Calculated properties

## (101) surface of α-cristobalite SiO₂ with 4.9 Q³ silanols/nm², band of the Si-O stretch of OH bonded to Si (mixed with the motion of the slab's own bonds; 2 modes per cell) at the reacting site before the step O-HfCl3* + iPrOH → O-HfCl2(OiPr)* + HCl (earlier: HfCl4 binds at O-H and loses Cl as HCl), 1.6 nm² cell
PBEsol results
remark: not checked against measurements; rough, from few k-points
I_IR per cell (in-plane, x + y): 160 km/mol